With r²SCAN, we obtain for a complex of an oxygen vacancy defect and fluorine incorporated on the oxygen sublattice (VO–FO) in o-hafnium oxide (space group Pca2<sub>1</sub>) (energetically preferred configuration in each charge state) (remark: not checked against measurements) an E(+/0) - E<sub>VBM</sub> of 4.22 eV, a d(E<sub>T</sub> − E<sub>V</sub>)/dp, +1/0 level of 5 meV/GPa and a pressure dependence of the (+1/0) level depth below E<sub>C</sub>, d(E<sub>C</sub> − E<sub>T</sub>)/dP of 6 meV/GPa.